First-principles data

Q: What does r²SCAN give for F6In2Si (P6_3mc, No. 186)?
A: The average In Bader charge is 0.97 e, the average Si Bader charge is 3.41 e and the average F Bader charge is -0.89 e.

Q: What does r2SCAN+U give for Cu2Fe2O13Sr2Y4 (C2/c, No. 15)?
A: The ΔE to next VB (same spin) is 0.26 eV.

Task: estimate the r²SCAN result for AlCu2Y6 (Immm, No. 71).
Answer: ρ × λ (worst axis) 36.6 ×10⁻¹⁶ Ω m²

Task: estimate the r²SCAN result for Co5GaY5 (Cmcm, No. 63).
Answer: number of electrons in occupied 4p states per Ga atom 2.6 and DOS-weighted average of E − E_F over occupied Ga 4p states -2.62 eV

Task: estimate the r²SCAN result for FeTeTi (F-43m, No. 216).
Answer: stiffness matrix element C11 301 GPa, stiffness matrix element C12 85.3 GPa and stiffness matrix element C44 69.7 GPa

Q: What does r²SCAN give for Ca3S4Sn (P4/mmm, No. 123)?
A: The mean Bader atomic volume of calcium is 13.5 Å^3, the mean Bader atomic volume of tin is 21.8 Å^3 and the mean Bader atomic volume of sulfur is 31.6 Å^3.

Q: What does r²SCAN give for Ba2F8PuTl (I-4m2, No. 119)?
A: The hull distance is 22 meV per atom, the cohesive energy is 5.15 eV atom⁻¹ and the mass per unit volume is 6.45 g cm⁻³.

Q: What does r2SCAN+U+rVV10 give for Cl6CuMg2 (C2/m, No. 12)?
A: The mean Bader atomic volume of copper is 10.4 Å^3, the mean Bader atomic volume of magnesium is 5.4 Å^3 and the mean Bader atomic volume of chlorine is 28.8 Å^3.